1. Co₅Ti₄W in No. 123: hybrid DFT (HSE06) (remark: doubtful: it includes the strain energy of another functional's geometry) energy of formation -0.3 eV per atom
2. ordered LiIn₀.₅Ga₀.₅S₂ in No. 82: DFT (r2SCAN) (remark: without LO-TO splitting) top optical phonon 386 cm⁻¹
3. Fe₂P₂Y in No. 139: HSE12s calculated band gap 0.0 eV
4. Au₂Mo in No. 15: r2SCAN+rVV10 density of states within about 0.2 eV of the Fermi level 0.783 states/eV per atom
5. O₂Ti-II in No. 60: GFN1-xTB (tight binding) calculated smallest direct gap 2.037 eV [observed: O2Ti (anatase, I41/amd): smallest direct gap = 3.5 eV]
6. Al₂As₂Cs₂S in No. 12, lattice fixed to that of Cs₂Al₂P₂S: PBEsol0 calculated smallest direct gap 3.128 eV
7. Fe3Ge in Fm-3m, +2.4% uniaxial strain along [111]: MACE-MPA-0 (machine-learned potential) (remark: without LO-TO splitting) top optical phonon 246 cm⁻¹
8. In₃IrRhTi₃ in No. 174: DFT (r2SCAN) (remark: doubtful: the average over energy may be far from the value at the Fermi level itself, and can even change the other way) density of states within about 0.2 eV of the Fermi level 0.390 states/eV per atom